A (110) slab of YAg2Al (Fm-3m, #225) (7.1 Å film) was studied in DFT-r2SCAN, where its γ_surf equals 1.16 J/m^2.